PtAg<sub>3</sub> in Pm-3m, #221, +2% biaxial strain in the (111) plane by r2SCAN+SOC => calculated band gap E<sub>g</sub> 0.00 eV
InGa<sub>2</sub>Al<sub>3</sub>Sb<sub>6</sub> in P3m1, #156, at 4 GPa by DFT (LDA) => calculated band gap E<sub>g</sub> 0.15 eV